First-principles data

PET-OMat-S (machine-learned potential) predicts that a (100)-oriented VZrSi2 surface in Pmn21, No. 31 (film thickness 3.7 Å) has a surface formation energy of 1.83 J/m2.

DFT (PBEsol) predicts that a (11-20)-oriented InScO3 surface in R3c, No. 161 (film thickness 5.4 Å) has a surface formation energy of 1.38 J/m2.

MACE-MPA-0 (machine-learned potential) gives a (100)-oriented θ-Al2O3 surface in C2/m, No. 12 (film thickness 11.6 Å) a surface formation energy of 0.63 J/m2. In experiments on Al2O3 (phase not stated), the mean surface energy is 0.905 J/m² (polycrystal).

DFT (PBEsol) predicts that a (110)-oriented Ni3Mg4 surface in C2/m, No. 12 (film thickness 11.4 Å) has a surface formation energy of 1.19 J/m2.